DFT results

Within DFT-LDA, the (010) surface of SrAuP (Cmc21) (11.5 Å film) is found to have a work function of 4.2 eV.

The (110) surface of LaRhGe (I41md) (12.2 Å film) was studied in DFT (PBEsol), where its work function equals 3.5 eV.

Within r²SCAN+rVV10, the (110) tetragonal CoCu<sub>2</sub>Al<sub>2</sub> surface (I4mm, No. 107) (8.4 Å slab) is found to have a work function of 4.7 eV.

Within HSE06 hybrid DFT, the (110) tetragonal TiIr<sub>4</sub>Al<sub>5</sub> surface (P4/mmm, No. 123) (8.3 Å slab) is found to have a work function of 4.9 eV.

the (110) cubic HfPdAgIn surface (F-43m, No. 216) (11.6 Å slab) was studied in MGGAC, where its work function equals 4.4 eV.

Within HISS, the (110) surface of CrTaC2 (P4/mmm) (6.5 Å film) (remark: doubtful) is found to have a work function of 4.5 eV.

Within r2SCAN meta-GGA, the (110) tetragonal Mg<sub>2</sub>Pd<sub>3</sub>Zn surface (P4/mmm, No. 123) (4.2 Å slab) is found to have a work function of 4.1 eV.

The (110) surface of Sn5As4P (I4/mmm) (11.3 Å film) was studied in DFT (PBEsol) (remark: doubtful), where its work function equals 4.5 eV.

Within HSEsol, the (11-20) surface of Ti3VCN3 (R3m) (7.4 Å film) is found to have a work function of 3.4 eV.

Within vdW-DF3-opt1, the (100) surface of CaRhSb2 (P4/nmm) (6.5 Å film) is found to have a work function of 4.3 eV.

Within DFT (PBEsol), the (101) tetragonal Rh<sub>3</sub>Si surface (I4/mcm, No. 140) (6.5 Å slab) is found to have a work function of 5.0 eV.

Within DFT (PBEsol), the (110) tetragonal Hf<sub>5</sub>Ru<sub>4</sub>In surface (P4/mmm, No. 123) (9.0 Å slab) is found to have a work function of 4.4 eV.

Within DFT (PBEsol), the (110) tetragonal Mg<sub>2</sub>ZrTi surface (P4mm, No. 99) (8.4 Å slab) is found to have a work function of 3.6 eV.

the (0001) rhombohedral BaPb<sub>3</sub> surface (R-3m, No. 166) (5.7 Å slab) was studied in DFT-LDA, where its work function equals 3.0 eV.

Within mBEEF, the (100) surface of CrRh (Cmmm) (8.6 Å film) is found to have a work function of 4.7 eV.

Within HSE06 hybrid DFT, the (10-10) hexagonal ScCuGe surface (P-62m, No. 189) (11.1 Å slab) is found to have a work function of 3.0 eV.

Within HSE06 hybrid DFT, the (001) orthorhombic BaSnBi<sub>2</sub> surface (Cmcm, No. 63) (9.0 Å slab) is found to have a work function of 4.0 eV.

the (110) tetragonal Ca<sub>4</sub>Au<sub>5</sub>In surface (P4/mmm, No. 123) (5.0 Å slab) was studied in DFT (PBEsol), where its work function equals 3.0 eV.

the (11-20) rhombohedral KRhSe<sub>2</sub> surface (R-3m, No. 166) (3.9 Å slab) was studied in TASK, where its work function equals 2.8 eV.

A (10-10) thin film of Ti<sub>6</sub>NiAs<sub>2</sub> (slab thickness of about 12 Å, surface indexed in the ordered cell) was studied in DFT (PBEsol), where its work function equals 3.8 eV.

Within DFT (PBEsol), the (110) tetragonal Ti<sub>3</sub>CrRu<sub>4</sub> surface (P4/mmm, No. 123) (4.3 Å slab) is found to have a work function of 4.5 eV.

the (100) tetragonal NiBi<sub>4</sub> surface (P4/nbm, No. 125) (6.5 Å slab) was studied in HSE06 hybrid DFT, where its work function equals 3.9 eV.

Within HSE06 hybrid DFT, the (100) monoclinic MnFeSi<sub>2</sub> surface (P2<sub>1</sub>, No. 4) (4.4 Å slab) (remark: doubtful) is found to have a work function of 4.2 eV.

Within BEEF-vdW, the (10-10) trigonal NiAuIn<sub>2</sub> surface (P-3m1, No. 164) (14.4 Å slab) is found to have a work function of 4.2 eV.

Within DFT (PBEsol), the (110) tetragonal Ca<sub>5</sub>Mg<sub>4</sub>Al surface (P4/mmm, No. 123) (8.2 Å slab) is found to have a work function of 3.2 eV.

the (10-11) rhombohedral Cu<sub>3</sub>Si<sub>2</sub> surface (R-3m, No. 166) (4.6 Å slab) was studied in r2SCAN meta-GGA, where its work function equals 4.3 eV.

Within DFT (PBEsol), the (100) surface of BaY2NiO5 (Immm) (5.6 Å film) (remark: not the ground state; doubtful: the cells may be in different spin or electronic states, so their differences needn't come from the stated change) is found to have a work function of 3.0 eV.

Within r2SCAN meta-GGA, the (111) cubic Ir<sub>6</sub>Al<sub>2</sub>B surface (Fm-3m, No. 225) (9.1 Å slab) is found to have a work function of 5.4 eV.

Within r2SCAN meta-GGA, the (001) surface of LaPtGe2 (Cmcm) (8.8 Å film) is found to have a work function of 3.9 eV.

Within r²SCAN+SOC, the (100) tetragonal Hf<sub>5</sub>N<sub>4</sub> surface (I4/m, No. 87) (10.6 Å slab) is found to have a work function of 2.8 eV.

Within DFT-LDA, the (101) tetragonal TaRh surface (P4/mmm, No. 123) (9.1 Å slab) (remark: doubtful: the cells may differ in a second way, such as a distortion that only some of them made, so their differences needn't come from the stated change) is found to have a work function of 4.9 eV.

the (110) tetragonal W<sub>4</sub>Mo<sub>5</sub> surface (I4/mmm, No. 139) (13.3 Å slab) was studied in vdW-DF-C09, where its work function equals 4.4 eV.